## Ca2Ir2Ga3 intermetallic [C2/m, #12]
r2SCAN results
field gradient Vzz (Ir): -27.6 ×10²¹ V/m²
field gradient's asymmetry (Ir): 0.53

## La4Pd intermetallic [I4/m, #87]
r2SCAN results
field gradient Vzz (La): 6.68 ×10²¹ V/m²
field gradient's asymmetry (La): 0.34
quadrupole coupling size (La): 33.3 MHz
highest NQR line (La): 7.05 MHz
field gradient Vzz (Pd): 3.56 ×10²¹ V/m²
field gradient's asymmetry (Pd): 0.00